DFT results

compound; symmetry; system; method; remark; result; experiment
Ag2TeF6; No. 162; -; DD-RSH-CAM; -; calculated minimum direct band gap 5.790 eV; -
SnZnCu2SeTe3; No. 8; ε_biax = +2% in the (001) plane; HSEsol; doubtful; calculated minimum direct band gap 0.487 eV; -
Al4N3P; No. 8; +0.75% [010]/[100] shear strain; hybrid DFT (HSE06); -; "calculated minimum direct band gap 1.300 eV; strain energy 0.201 meV/atom; shear stress σ_s 0.685 GPa"; -
Zn2CdS3; No. 119; -; HSE03; -; calculated minimum direct band gap 2.634 eV; -
Ta2Na2SeS3; No. 156; -; DFT (r2SCAN); -; calculated minimum direct band gap 1.332 eV; -
rutile SnO2; No. 136; biaxially strained by -3% in the (110) plane, cell otherwise fixed; RS-DDH; -; calculated minimum direct band gap 4.198 eV; unstrained SnO2 (P42/mnm): band gap = 3.5 eV (approximate)
GaCuCl4; No. 82; -; DFT (r2SCAN); doubtful: it relaxed to a cell whose proportions differ from the given one's by over 8%; calculated minimum direct band gap 2.420 eV; -
InTlSeCl6; No. 82; -0.8% [001] uniaxial strain; DFT (r2SCAN); -; calculated minimum direct band gap 2.546 eV; -
InAl3As2SbP; Pm; on the lattice of InGa3As2SbP; HISS; -; calculated minimum direct band gap 1.621 eV; -
AgCNS; C2/c; -; hybrid DFT (HSE06); -; calculated minimum direct band gap 3.832 eV; -
InLiNa2Br2Cl4; No. 1; -; LDA+SOC; -; calculated minimum direct band gap 3.062 eV; -
GaNaO2; No. 166; biaxially strained by +3% in the (0001) plane, cell otherwise fixed; DD-RSH-CAM; -; calculated minimum direct band gap 6.495 eV; -